Calculated properties

rev-vdW-DF2 run on bare Rh(111), ordered monolayer of the thiol C2H6S (R-SH → RS* + ½ H2, R = ethyl), 5.36 molecules per nm², 1 per cell (remark: not checked against measurements) finished: average reaction energy per adsorbate (uncoated surface and gas as reference, negative = favourable) = -1.94 eV, monolayer formation energy per unit area from the uncoated surface and the gas (negative if favourable) = -10.4 eV/nm², substrate work function before coating = 5.46 eV
rev-vdW-DF2 run on clean molybdenum (110) surface, ordered monolayer of the phosphonic acid C11H26NO3P (R-PO(OH)2 → RPO3H* + ½ H2, R = 11-aminoundecyl), coverage 4.09 molecules nm⁻², 2 per surface cell (remark: not checked against measurements) finished: average reaction energy per adsorbate (uncoated surface and gas as reference, negative = favourable) = -3.68 eV, monolayer formation energy per unit area from the uncoated surface and the gas (negative if favourable) = -15.1 eV/nm², substrate work function before coating = 4.84 eV
BEEF-vdW on rev-vdW-DF2 geometries run on uncovered β-Ga2O3 (010) surface, ordered monolayer of the sulfonic acid C8H18O3S (R-SO3H → RSO3* + H*, R = octyl, H* on a surface anion), coverage 1.46 molecules nm⁻², 1 per surface cell (remark: not checked against measurements; the uncoated surface has a lower, rebuilt form) finished: average reaction energy per adsorbate (uncoated surface and gas as reference, negative = favourable) = -3.61 eV
optB88-vdW on rev-vdW-DF2 geometries run on clean iridium (111) surface, ordered monolayer of the alkyne C6H10 (R-C≡CH → RCC* + ½ H2, R = butyl), coverage 4.49 molecules nm⁻², 2 per surface cell (remark: not checked against measurements; a thicker slab probably binds a little more strongly) finished: average reaction energy per adsorbate (uncoated surface and gas as reference, negative = favourable) = -1.76 eV
optB88-vdW on rev-vdW-DF2 geometries run on bare Ag(111), ordered monolayer of the phosphonic acid C11H23O3P (R-PO(OH)2 → RPO3H* + ½ H2, R = undec-10-enyl), 4.63 molecules per nm², 1 per cell (remark: not checked against measurements) finished: average reaction energy per adsorbate (uncoated surface and gas as reference, negative = favourable) = -2.38 eV
optB88-vdW on rev-vdW-DF2 geometries run on uncovered (110) surface of GeO2 with the rutile structure, ordered monolayer of the carboxylic acid C19H38O2 (R-COOH → RCOO* + H*, R = octadecyl, H* on a surface anion), coverage 4.2 molecules nm⁻², 3 per surface cell (remark: not checked against measurements; sensitive to the slab's thickness) finished: average reaction energy per adsorbate (uncoated surface and gas as reference, negative = favourable) = -3.88 eV
BEEF-vdW on rev-vdW-DF2 geometries run on bare (110)-oriented RuO2 surface, ordered monolayer of the carboxylic acid C13H26O2 (R-COOH → RCOO* + H*, R = dodecyl, H* on a surface anion), coverage 2.55 molecules nm⁻², 1 per surface cell (remark: not checked against measurements; r2SCAN+rVV10's magnetism here may be an artefact; without spin, though the layer may be magnetic) finished: average reaction energy per adsorbate (uncoated surface and gas as reference, negative = favourable) = -3.07 eV
rev-vdW-DF2 run on bare (10-10)-oriented GaN surface, ordered monolayer of the thiol C7H8S (R-SH → RS* + H*, R = benzyl, H* on a surface anion), coverage 3.04 molecules nm⁻², 1 per surface cell (remark: not checked against measurements) finished: average reaction energy per adsorbate (uncoated surface and gas as reference, negative = favourable) = -3.05 eV, monolayer formation energy per unit area from the uncoated surface and the gas (negative if favourable) = -9.3 eV/nm²
BEEF-vdW on rev-vdW-DF2 geometries run on diamond(111), with one H on each top C atom, ordered monolayer of the alkyne C12H5F17 (C-H* + R-C≡CH → C-CH=CHR*, R = 1H,1H,2H,2H-perfluorodecyl), 3.65 molecules per nm², 2 per cell (remark: not checked against measurements) finished: average reaction energy per adsorbate (uncoated surface and gas as reference, negative = favourable) = -1.69 eV
r2SCAN+rVV10 on rev-vdW-DF2 geometries run on bare W(110), ordered monolayer of the phosphonic acid C6H7O3P (R-PO(OH)2 → RPO3H* + ½ H2, R = phenyl), 4.04 molecules per nm², 2 per cell (remark: not checked against measurements; a ring has leant over, and binds through its carbons; a proton has passed between the heads, so the equation gives their average form) finished: average reaction energy per adsorbate (uncoated surface and gas as reference, negative = favourable) = -3.52 eV
rev-vdW-DF2 run on clean monoclinic ZrO2(-111), ordered monolayer of the carboxylic acid C13H10O2 (R-COOH → RCOO* + H*, R = biphenyl-4-yl, H* on a surface anion), coverage 2.25 molecules nm⁻², 1 per surface cell (remark: not checked against measurements) finished: average reaction energy per adsorbate (uncoated surface and gas as reference, negative = favourable) = -2.85 eV, monolayer formation energy per unit area from the uncoated surface and the gas (negative if favourable) = -6.4 eV/nm²
BEEF-vdW on rev-vdW-DF2 geometries run on clean α-Al2O3(1-102) surface, ordered monolayer of the carboxylic acid C11H5F17O2 (R-COOH → RCOO* + H*, R = 1H,1H,2H,2H-perfluorodecyl, H* on a surface anion), coverage 2.74 molecules nm⁻², 2 per surface cell (remark: not checked against measurements) finished: average reaction energy per adsorbate (uncoated surface and gas as reference, negative = favourable) = -3.37 eV
r2SCAN+rVV10 on rev-vdW-DF2 geometries run on bare hex-La2O3(0001), ordered monolayer of the phosphonic acid C6H7O3P (R-PO(OH)2 → RPO3H* + H*, R = phenyl, H* on a surface anion), coverage 4.99 molecules nm⁻², 2 per surface cell (remark: not checked against measurements; protons moved, so the layer isn't quite the equation's product; includes a rearrangement of the surface) finished: average reaction energy per adsorbate (uncoated surface and gas as reference, negative = favourable) = -3.20 eV
BEEF-vdW on rev-vdW-DF2 geometries run on bare (10-10)-oriented AlN surface, ordered monolayer of C6H6O (R-OH → RO* + H*, R = phenyl, H* on a surface anion), coverage 2.59 molecules nm⁻², 2 per surface cell (remark: not checked against measurements) finished: average reaction energy per adsorbate (uncoated surface and gas as reference, negative = favourable) = -3.52 eV
optB88-vdW on rev-vdW-DF2 geometries run on pristine Ta-terminated θ-TaN (0001) surface, ordered monolayer of the thiol C8H18S (R-SH → RS* + ½ H2, R = octyl), coverage 4.48 molecules nm⁻², 1 per surface cell (remark: not checked against measurements; the uncoated surface has a lower, rebuilt form) finished: average reaction energy per adsorbate (uncoated surface and gas as reference, negative = favourable) = -3.74 eV
rev-vdW-DF2 run on clean nickel (111) surface, ordered monolayer of the carboxylic acid C12H24O2 (R-COOH → RCOO* + ½ H2, R = undecyl), coverage 4.81 molecules nm⁻², 1 per surface cell (remark: not checked against measurements) finished: average reaction energy per adsorbate (uncoated surface and gas as reference, negative = favourable) = -1.72 eV, monolayer formation energy per unit area from the uncoated surface and the gas (negative if favourable) = -8.3 eV/nm², substrate work function before coating = 5.36 eV
r2SCAN+rVV10 on rev-vdW-DF2 geometries run on bare tetragonal SrTiO3(001), TiO2-ended, ordered monolayer of the amine C18H39N (R-NH2 → RNH2*, R = octadecyl), coverage 4.95 molecules nm⁻², 3 per surface cell (remark: not checked against measurements) finished: average reaction energy per adsorbate (uncoated surface and gas as reference, negative = favourable) = -2.61 eV
BEEF-vdW on rev-vdW-DF2 geometries run on clean platinum (111) surface, ordered monolayer of the alkyne C6H10 (R-C≡CH → RCC* + ½ H2, R = butyl), coverage 4.28 molecules nm⁻², 2 per surface cell (remark: not checked against measurements; includes a rearrangement of the surface) finished: average reaction energy per adsorbate (uncoated surface and gas as reference, negative = favourable) = -0.96 eV
r2SCAN+rVV10 on rev-vdW-DF2 geometries run on hexagonal 4H-SiC(0001) with one OH per top-layer Si, ordered monolayer of the aminosilane C10H12F5NSi (O-H* + R-SiMe2(NMe2) → O-SiMe2R* + HNMe2, R = pentafluorophenyl), coverage 2.04 molecules nm⁻², 1 per surface cell (remark: not checked against measurements; on the hexagonally stacked one of this polytype's two terraces) finished: average reaction energy per adsorbate (uncoated surface and gas as reference, negative = favourable) = -0.42 eV
r2SCAN+rVV10 on rev-vdW-DF2 geometries run on clean cobalt (0001) surface, ordered monolayer of the phosphonic acid C18H39O3P (R-PO(OH)2 → RPO3H* + ½ H2, R = octadecyl), coverage 3.17 molecules nm⁻², 1 per surface cell (remark: not checked against measurements) finished: average reaction energy per adsorbate (uncoated surface and gas as reference, negative = favourable) = -3.25 eV, substrate work function before coating = 5.12 eV